[PET-OMat-S (machine-learned potential)] Pr2Ru2Al2C (praseodymium ruthenium aluminum carbide) (space group C2/m, #12): lowest q = 0 optical phonon frequency ν_opt (minus sign if imaginary) = 96.75 1/cm
[GGA-PBEsol] Sn4SSe2Te (space group P4/mmm, #123): formation energy per atom = -0.38 eV atom⁻¹
[TASK] AuS2Cl (space group C2221), +1% uniaxial strain along [100], other dimensions held: effective mass of electrons = 0.73 m_e
[DD-PBE0] C10H6Br6N2O2 (space group P-1): computed VBM–CBM gap = 4.06 eV
[GGA-PBEsol] Zr6CSb (space group R-3, #148): formation energy per atom = -0.44 eV atom⁻¹
[r2SCAN+D3(BJ)] In2GaTe2S (space group P4mm, #99): atomic volume = 28.5 Å3/atom
[MS2] InMnGaH6 (indium manganese gallium hydride) (space group P312, #149): largest on-site spin moment = 0.942 Bohr magnetons
[MACE-MPA-0 (machine-learned potential)] intermetallic MnFe14Al (space group Cmmm, #65), +1.5% strain along [001], no Poisson relaxation: ΔE vs. the undeformed cell = 2.540 meV per atom, uniaxial stress (tension positive) = 4.570 GPa
[rev-vdW-DF2] AuZnI3 (gold zinc iodide) (space group C2/m, #12) (remark: doubtful: the cell's symmetry or starting geometry may have kept it from a lower structure): median photon energy hν for optical transitions = 3.960 eV
[HSE06] LiY2RuO6 (lithium yttrium ruthenium oxide) (space group C2/m, #12), pressurized to 5 GPa: unit-cell edge length a = 9.408 Å, lattice parameter b = 5.266 Å, c = 5.342 Å, volumetric mass density = 5.827 g/cm^3, avg. NN distance rNN = 1.979 Å, distance from oxygen to the closest atom in its first coordination shell = 1.918 Å
[r²SCAN] intermetallic MoIr3Al2 (space group P4/mmm, #123): compression modulus = 280 GPa
[r²SCAN] Ca2ZrTaO6 (space group Fm-3m): formation energy per atom = -3.20 eV atom⁻¹
[r2SCAN+rVV10] Hf2O (hafnium oxide) (space group P-3m1, #164): density of states N(E) averaged over approximately EF ± 0.2 eV = 0.212 states/eV per atom, Fermi-surface average of vF = 7.185 10⁵ m/s
[r²SCAN] intermetallic Zr3Fe2Rh (space group P4/mmm, #123): total magnetic moment per atom = 0.26 μ_B/atom
[LDA] LuPt2Al2 (space group P4/nmm), +2% uniaxial strain along [110]: density of states N(E) averaged over approximately EF ± 0.2 eV = 0.500 states/eV per atom
[GGA-PBEsol] Mn6Al2O (manganese aluminum oxide) (space group P-3m1, #164): density of states N(E) averaged over approximately EF ± 0.2 eV = 1.037 states/eV per atom, spin polarization P close to the Fermi level = -5.20 %, largest on-site spin moment = 1.352 Bohr magnetons